At the r²SCAN level, Al4CoCe(001) surface (Pmma) shows a γ_surf of 1.2 J/m².
According to r²SCAN, ZnFe8(001) surface (I4/mmm) has a work function Φ of 3.8 eV.
At the r²SCAN level, MgAg2GeTe4 (I-4) shows a high-frequency dielectric constant ε_∞ (r2SCAN) of 9.86.
According to HSE06, ZnGaPS (R3m) has a calculated smallest valence-to-conduction band separation at the same k-point of 2.85 eV.
According to r²SCAN, a Cl interstitial in Zr5O2N5 (C2/m) has a change in total magnetic moment of the cell on adding one Cl atom of 0.00 μ_B.
At the the study of doping limits (r2SCAN, against HSE06's band edges) level, LiInO2 (I41/amd) shows an n-type dopability limit below the conduction-band minimum (CBM) of -0.03 eV and a lowest Fermi level attainable by p-type doping, referenced to the VBM of 1.29 eV.
According to band alignment in G0W0 (on r2SCAN's bands), CaSrGe(010) surface (Pnma) has an IP (G0W0) of 3.57 eV and an electron affinity χ at the G_0W_0 level of 2.57 eV.
At the r2SCAN+rVV10 level, Cu3Y7Te12 (P1) shows a volume of 31 A^3/atom.
According to r²SCAN, Pt3Sc3Li2(10-12) surface (P6_3/mcm) has a work function Φ of 3.5 eV.
According to r²SCAN, Ru2Mo (C2/m) has a volume of 14 A^3/atom.
According to r2SCAN+U, VCr2Li3O6 (C2/m) has a volume of 9 A^3/atom.
According to r²SCAN, IrHf3Ca24O32 (Pm-3m) has a shear elastic modulus of 72 GPa and an E of 177 GPa.
According to r²SCAN, HfSrAs2(10-14) surface (R-3m) has a work function Φ of 3.7 eV.
At the r²SCAN level, InPdSr (Pnma) shows a formation energy per atom of -0.7 eV atom⁻¹.
According to HSE06, La8TaV7O32 (P1) has a formation energy per atom of -3.1 eV atom⁻¹.
At the py-sc-fermi, on r2SCAN's energies with HSE06's band edges level, Al2CaO4 (P2_1/m) shows an electron chemical potential at 700 K measured from the top of the valence band of 1.74 eV and a log₁₀ of the hole density p (cm⁻³) at 700 K of 8.2.
At the r²SCAN level, Ti2TaC2 (C2/c) shows a formation energy per atom of -0.8 eV atom⁻¹.
According to r²SCAN, interstitial H in Mo3Si4 (I4/mmm) has a binding energy for single-H insertion of -0.40 eV, an effective volume of one added hydrogen atom of 3.0 Å³ and a change in total magnetic moment of the cell on adding one H atom of 0.00 μ_B.
At the r²SCAN level, ScNdSb (I4/mmm) shows a volume of 28 A^3/atom.
According to r²SCAN, GaCo4Mn3 (Im-3m) has a magnetic moment of 1.5 μB/atom.
At the DD-r2SCANH with spin-orbit coupling level, Mg3Nb6O11 (P-3m1) shows an E_g^dir − E_g (DD-r2SCANH) of 0.50 eV.
According to r²SCAN, Ag16Cu8RuO32P7 (P1) has a formation energy per atom of -1.1 eV atom⁻¹.
At the r2SCAN+rVV10 level, römerite (Fe3(SO4)4·14H2O) (remark: the magnetic order is undecided) shows a largest atomic magnetic moment of 3.86 μ_B, a μ_0M of 0.28 T, a spin polarization ratio at the Fermi energy (absolute value) of 100 % and an energy by which FM order is favored over the best competing order of 0.0 meV per magnetic atom.
At the HSE06 level, PbSi23Se48 (C2) shows a calculated energy gap of 1.5 eV.
According to r2SCAN+rVV10, PdTe2 (P-3m1) has a formation energy per atom of -0.3 eV atom⁻¹. In the lab, it shows a formation enthalpy of -75.75 kJ/mol, or -0.2617 eV/atom (298.15 K, solution calorimetry).
According to r2SCANh, Ta8Lu7TlO32 (C2) has a volume of 12 A^3/atom.
According to DD-RSH-CAM, TmIn3Al8P12 (P1) (remark: 4f levels left out) has a calculated energy gap of 2.5 eV.
According to r²SCAN, Co5TiSc4 (P4/mmm) has a magnetic moment of 0.2 μB/atom.
According to r2SCAN+rVV10, InTe2(011) surface (Cmcm) has a γ_surf of 0.4 J/m².
At the the study of doping limits (r2SCAN+rVV10, against HSE06's band edges) level, Ho2CaTe2Se2 (P2/m) shows a lowest Fermi level attainable by p-type doping, referenced to the VBM of 0.13 eV and an n-type dopability limit below the conduction-band minimum (CBM) of -0.35 eV.
At the G0W0@r2SCAN, with the vacuum from r2SCAN level, TiBaN2(001) surface (P4/nmm) shows an electron affinity χ at the G_0W_0 level of 0.51 eV.
At the the study of a defect (r2SCAN, against HSE06's band edges) level, a P interstitial in olivine-type Ca2GeO4 shows a defect formation energy at mid-gap under the most favorable growth conditions of 5.11 eV and an energy to form the interstitial from its elemental reservoir at a mid-gap Fermi level of 2.75 eV.